Simulation summary

Compound	System	Method	Remark	Result
reduced-density amorphous InGaZnO4 (ρ = 5.24 g cm⁻³)	O atom (bonded to 2 Ga and 1 Zn; 3.73 Å from the defect) at interstitial H (charge -1; as a hydroxyl; nearest metals Ga at 2.5 Å, In at 2.8 Å, Zn at 3.1 Å, Ga at 3.2 Å and Zn at 5.4 Å)	HSE06 on r2SCAN geometries	such values missed their lab check; a learned potential made the glass; it may ionize in a larger cell; metals trap two of the electrons, and in HSE06 such forms are almost never as stable as charge +1; includes a lasting rearrangement of the glass	quadrupole coupling C_Q of ¹⁷O 5.59 MHz
unsupported (100) nanosheet comprising 6 cationic layers of m-HfO2 (P21/c)	biaxially strained by -1.5%, no adsorbates	r2SCAN+rVV10	not checked against measurements	mean bond length of O bound to 2 cations (at the surface) 1.97 Å; mean Bader charge of O bound to 2 cations (at the surface) -1.22 e; mean bond length of O bound to 4 cations (at the surface) 2.21 Å; mean Bader charge of O bound to 4 cations (at the surface) -1.37 e
low-cristobalite SiO2(101) surface with 4.9 F per 100 Å²	etch step (*O)SiF3 + HF(g) + HF(g) → *OH + HF(g) + SiF4(g) (HF breaking the last Si-O back bond, with a second HF as the proton's relay; once the site has reacted with 2 HF), periodic slab with a lateral area of 1.63 nm²	r2SCAN+rVV10	-	theoretical gap of the thin slab with its surface states (before the step) 6.90 eV; theoretical gap of the thin slab with its surface states (at the transition state) 6.86 eV; theoretical gap of the thin slab with its surface states (after the step, with any gaseous product gone) 6.78 eV
the reaction Ru(Me-amd)(CO)* → Ru(CO)* + Me-amd* on Ru(10-11)	Me-amd: N,N'-dimethylacetamidinate	harmonic transition-state theory on optB88-vdW//rev-vdW-DF2	the same calculation in rev-vdW-DF2 missed its lab check on barriers	log10 of the backward rate constant in s⁻¹ (300 °C, per site at unit coverages) 7.9